{"compound": "FrK2Po4Ta", "space_group": "I-42m", "method": "r2SCAN+rVV10", "occupation n_3p per K atom": 6.0, "potassium 3p band centre (filled states only, valence band top at zero) [eV]": -14.27, "occupation n_5d per Ta atom": 3.7, "tantalum 5d band centre (filled states only, valence band top at zero) [eV]": -1.86, "occupation n_6p per Po atom": 4.7, "polonium 6p band centre (filled states only, valence band top at zero) [eV]": -1.49}